Computed values

- inyoite (CaB₃O₃(OH)₅·4H₂O): r2SCAN+D3 E_f -1.66 eV/atom